An N atom (in C6H19HfN4; bonded to H, N and Hf; accepting an H bond from O) of the adsorbed product of the step O-Hf(NEtMe)3* + N2H4 → O-Hf(NEtMe)2(NHNH2)* + HNEtMe (earlier: Hf(NEtMe)4 binds at O-H and loses NEtMe as HNEtMe) on α-cristobalite SiO2(101) with 4.9 single silanols per nm² (coverage 0.61 per nm²) was studied in r2SCAN on r2SCAN+rVV10 geometries (remark: the product may have lower forms), where its Bader atomic charge q(N) in the electronic ground state equals -0.95 e, its net Bader charge of the core-ionized nitrogen atom, core-hole charge included equals -0.92 e and its Bader electrons gained by the adsorbate upon core-hole creation (overestimates the charge transfer) equals 0.17.

Within r2SCAN on r2SCAN+rVV10 geometries, a surface N atom (bonded to 3 Al, and to Hf of the adsorbate; level with the adsorbate-free surface's top heavy atom) beside the adsorbed product of the step Hf(NMe2)4 → Hf(NMe2)3* + NMe2* on bare AlN(10-10) (coverage 1.08 per nm²) (remark: the product may have lower forms) is found to have a Bader atomic charge q(N) in the electronic ground state of -2.19 e and a net Bader charge of the core-ionized nitrogen atom, core-hole charge included of -1.66 e.

An N atom (in C6H19HfN4; bonded to H, N and Hf; accepting an H bond from N) of the adsorbed product of the step N-Hf(NEtMe)3* + N2H4 → N-Hf(NEtMe)2(NHNH2)* + HNEtMe (earlier: Hf(NEtMe)4 binds at N-H and loses NEtMe as HNEtMe) on β-Si$_{3}$N$_{4}$ (0001) with surface densities of 6.0 nm⁻² for NH$_{2}$ and 6.0 nm⁻² for NH (coverage 0.67 × 10¹⁴ cm⁻²) was studied in r2SCAN on r2SCAN+rVV10 geometries (remark: the product may have lower forms), where its Bader atomic charge q(N) in the electronic ground state equals -0.97 e, its net Bader charge of the core-ionized nitrogen atom, core-hole charge included equals -0.90 e and its Bader electrons gained by the adsorbate upon core-hole creation (overestimates the charge transfer) equals 0.18.